Calculated properties

| compound | case | method | remark | electric quadrupole coupling constant C_Q of the O-17 nucleus [MHz] |
|---|---|---|---|---|
| a-InGaZnO₄ (cooling rate 3 K/ps) | O atom (bonded to 1 In, 1 Ga and 2 Zn at 1.95 to 2.22 Å), defect-free, quenched sample 3 | HSE06 on r2SCAN geometries | such values missed their lab check; a learned potential made the glass | 3.33 |